Calculated properties

Formula; System; Functional; Remark; net reaction energy E_rxn (reference: molecule in vacuum and empty glass matrix, negative values favorable) [eV]
amorphous phase of Ta2O5; reaction Ta-O + HF → Ta-F + H-O of one molecule with one Ta-O bond, one representative site, d(Ta–O) = 1.84 Å, ∠Ta–O–Ta = 145°, attacked Ta bound to 6 O, leaving O to 2 Ta; r2SCAN on r2SCAN+rVV10 geometries; "the same calculation in r2SCAN+rVV10 missed its lab check on reaction energies; a learned potential made the glass; other bonds change too; the search is unsure in glasses with a metal; the attacked bond doesn't fully break"; 0.15